DFT results

Compound  System  Theory  Remark  Result
F_O defect in melt-quenched amorphous InGaZnO4 (quench rate: 3 K/ps)  site-averaged  HSE06 (relaxed in HSE06)  a learned potential made the glass; not checked against measurements; some sites trap no further electrons; some of its traps are shallow in r2SCAN, and may ionise in a larger cell  (1+/1-) charge transition level below the CBM -0.69 eV
substitutional F at the O site in a-InGaZnO with In:Ga:Zn = 10:1:1  oxygen site, original nearest neighbors: Zn 2.03 Å, In 2.13 Å, In 2.16 Å, In 2.37 Å  DD-PBE0  a learned potential made the glass; not checked against measurements; one site in one model  (1+/1-) charge transition level below the CBM -0.37 eV
V_O in a-In-Ga-Zn-O (In:Ga:Zn = 3:1:2)  mean of the samples  r²SCAN  a learned potential made the glass; not checked against measurements; the RPA puts such levels lower in energy; some of its traps are shallow in r2SCAN, and may ionise in a larger cell  depth of the thermodynamic transition level ε(+2/0) below the CBM, using the most stable site for each charge -0.57 eV
N_O defect in a-In-Zn-O (In/Zn = 1/2)  O site originally coordinated by two Zn at 1.95 and 1.98 Å and two In at 2.17 and 2.28 Å  DD-PBE0  a learned potential made the glass; not checked against measurements, and a related check on crystals missed; one site in one model  (1+/1-) charge transition level below the CBM 0.67 eV; (1+/1-) charge transition level above the VBM 2.04 eV
F on O's site in amorphous In-Ga-Zn oxide (In:Ga:Zn = 1:4:1)  at an O site originally bonded to Ga at 1.80 Å, Ga at 1.81 Å, Ga at 2.03 Å  DD-PBE0  a learned potential made the glass; not checked against measurements; one site in one model; the ion has left its site, so it's more like an interstitial near a neutral vacancy  (1+/1-) charge transition level below the CBM 0.01 eV
amorphous gallium zinc oxide (Ga:Zn = 2:1 in atomic ratio) with interstitial hydrogen  168-atom model no. 7  HISS  a learned potential made the glass; not checked against measurements  thermodynamic transition level (+1/-1) below E_C (most favorable site per charge state, only hydride configurations at q = -1) 0.09 eV; depth of the thermodynamic transition level ε(+1/-1) below the CBM, using the most stable site for each charge 0.09 eV
interstitial O in amorphous Ga-Zn oxide (Ga:Zn = 5:1)  at a site where it rests at charge 0 as a peroxide ion, with O bonded to Ga at 1.88 Å, Zn at 2.33 Å, and O bonded to Ga at 1.96 Å, Zn at 2.05 Å  HISS  a learned potential made the glass; not checked against measurements, and a related check on crystals missed; one site in one model  (0/2-) charge transition level below the CBM 1.82 eV; (0/2-) charge transition level above the VBM 2.51 eV
N on O's site in amorphous In-Zn oxide (In:Zn = 5:1)  mean over sites  HISS  a learned potential made the glass; not checked against measurements, and a related check on crystals missed; a single hole may be bound too weakly  (1+/0) charge transition level below the CBM 0.59 eV; (0/1-) charge transition level below the CBM 0.45 eV; (1+/0) charge transition level above the VBM 2.19 eV; (0/1-) charge transition level above the VBM 2.33 eV
an interstitial O2 molecule in amorphous Ga-Zn oxide (Ga:Zn = 1:5)  at a site beside a void where it rests at charge 0 as a triplet O2 molecule, with O bonded to Zn at 2.29 Å, and O bonded to Zn at 2.44 Å  HSE06  a learned potential made the glass; not checked against measurements, and a related check on crystals missed; one site in one model; includes a lasting rearrangement of the glass  (0/2-) charge transition level below the CBM 0.78 eV; (1-/2-) charge transition level below the CBM 0.70 eV
Cl on O's site in amorphous In-Ga-Zn oxide (In:Ga:Zn = 1:1:2)  at an O site originally bonded to Ga at 1.88 Å, Zn at 2.02 Å, Zn at 2.07 Å, Zn at 2.08 Å  HSE06  a learned potential made the glass; not checked against measurements; one site in one model; may include the glass's own relaxation; in a larger cell the conduction band may take its electrons  (1+/1-) charge transition level below the CBM -1.14 eV
amorphous gallium zinc oxide (Ga:Zn = 1:1 in atomic ratio) with interstitial hydrogen  site-averaged  HISS  a learned potential made the glass; not checked against measurements  +1/-1 charge-state transition level measured downward from the CBM (non-hydride configurations excluded at -1) 0.00 eV
O vacancy holding two H in amorphous In-Ga oxide (In:Ga = 1:5)  site-averaged  DD-PBE0  a learned potential made the glass; not checked against measurements  (2+/0) charge transition level below the CBM 0.47 eV; energy separation E_C − E_T for the +2/0 transition, each charge state having made any downhill hop 0.49 eV